Simulation summary

| Formula | Space group | Case | Functional | Remark | Result |
|---|---|---|---|---|---|
| Cu | Fm-3m | (5 3 -1) surface, unreconstructed, vicinal to (110) | r2SCAN+rVV10 on rescaled PBEsol geometries | not checked against measurements | surface energy 2.16 J/m2 |
| indium phosphide (InP) | - | In-site Ti (Ti(In)), q = +1, defect density 1×10²⁰ cm⁻³, without phonon-carrier scattering | r2SCAN + T-matrix and Boltzmann transport | this method missed its lab check on dopants that give free carriers; the defect's scattering is probably a little low | reduction of the lattice thermal conductivity at 300 K 56 %; added thermal resistivity at 300 K 20 m K/kW |
| gallium nitride (GaN) | - | Ga on the N site (Ga(N)), spin state with total moment 1 μB for defect charge +3 and 2 μB for defect charge +2, metastable form of the defect at charge +2 | HSE06 + one-dimensional multiphonon theory | one charge is never the lowest (negative U); one vibration describes it poorly; from an extrapolated curve; the repulsion is overstated; such values missed their lab check badly, and real capture can be far faster | direct multiphonon capture cross-section at 300 K (hole capture at charge +2) 3.4e-18 cm²; direct multiphonon capture cross-section at 150 K (hole capture at charge +2) 2.4e-19 cm²; direct multiphonon capture cross-section at 450 K (hole capture at charge +2) 1.1e-17 cm²; direct multiphonon capture coefficient at 300 K (hole capture at charge +2) 3.4e-11 cm³/s; activation energy of the capture cross-section near 300 K (hole capture at charge +2) 0.08 eV |
| polar Pca2₁ orthorhombic Hf₀.₅Zr₀.₅O₂ | - | (111) thin film under -1% biaxial strain, one quasirandom Hf₁₆Zr₁₆O₆₄ supercell | r2SCAN+rVV10 | - | density 8.369 g/cm³; effective polar phonon frequency 318 cm-1 |
| separation of gas-phase Ru(C₆H₆) into neutral Ru and C₆H₆ fragments | - | - | B2GP-PLYP-D3(BJ)//ωB97X-D3(BJ) | not checked against measurements; an atom's spin-orbit lowering may be too small | bond dissociation energy at 0 K 2.09 eV |
| initially bare amorphous InGaZnO4, after adsorbing 7.7 HBr per nm² | - | 1.16 nm² cell | RPBE//r2SCAN+rVV10 | a rebuilt layer, which a real surface needn't reach; one patch of a glass that a learned potential made | shift of the vacuum level from the unmodified surface (against the potential deep in the slab) 0.91 eV |
| cyclo[CH₂CH₂CH₂CH₂CH₂]* → cyclo[CH₂CH₂CH₂CH₂CH]* + H* on Ru(101̄1) | - | - | harmonic transition-state theory on RPBE//rev-vdW-DF2 | - | log10 of the backward rate constant in s⁻¹ (300 °C, per site at unit coverages) 7.4; log10 of the reaction probability per collision from the gas (300 °C) -11.1 |
| wurtzite AlN co-doped with Zn (16.7% of cation sites) and V (8.33% of cation sites) | - | fully relaxed, single Al₃₆Zn₈V₄N₄₈ SQS, single domain | r2SCAN+rVV10 | this method missed its lab check; the gap is narrow, which makes responses unsure | piezoelectric constant d33 5.5 pm/V; piezoelectric constant d31 -2.2 pm/V; piezoelectric constant d15 -2.3 pm/V; piezoelectric constant d33,f of a clamped film (along c) 4.08 pm/V |
| indium nitride (InN) | - | Ru interstitial defect (Ruᵢ), Δμ_i = 0 for all elements, relative to the elemental phases | rev-vdW-DF2 with HSE06 band edges | an unsure finite-size correction; a lower state may be missing; not checked against measurements | formation energy with Fermi level in mid gap 3.05 eV; most stable charge with Fermi level in mid gap 3 e |
| gas-phase reaction Si(OH)(OMe)3 → Si(OH)(OMe)2 + OMe | - | - | a collision-limit estimate on CCSD(T)//PBE0-D3(BJ) | not checked against measurements | log10 of an upper bound on the high-pressure rate constant in s⁻¹ (200 °C) -38.4; log10 of an upper bound on the high-pressure rate constant in s⁻¹ (300 °C) -28.3; log10 of an upper bound on the high-pressure rate constant in s⁻¹ (400 °C) -21.2 |
| beta-silicon nitride | - | Si-site vanadium, total spin moment of 1 μB in the 0 charge state and 2 μB in the -1 charge state | HISS | such values missed their lab check | emission width at 0 K (electron capture at charge 0) 0.66 eV; emission width at 0 K (hole capture at charge -1) 0.64 eV |
| disordered RuO2 layer on Ru(0001), with 3.8 OH per nm² (a model of ruthenium's native oxide) | - | reaction O-[C3H9Si]* + Hf(NMe2)4 → O-Hf(NMe2)3* + [C3H9Si]NMe2 (Hf(NMe2)4 = tetrakis(dimethylamido)hafnium) at a full inhibitor layer of (dimethylamino)trimethylsilane (bound by SiMe3(NMe2) + H* → SiC3H9* + C2H7N; 2.5 per nm²), less one molecule per cell,, 1.57 nm² cell, gas at 10 Pa | transition-state theory on r2SCAN+rVV10 | not checked against measurements; from a constrained structure, not a true saddle; its electronic state is in doubt; one patch of a glass that a learned potential made; other bonds change too; the top may be a constrained point on the way into the layer; with estimated vibrations | log10 of the net rate per site in s⁻¹, ignoring competing reactions (150 °C) -23.8; log10 of the net rate per site in s⁻¹, ignoring competing reactions (250 °C) -20.2; log10 of the net rate per site in s⁻¹, ignoring competing reactions (350 °C) -17.8 |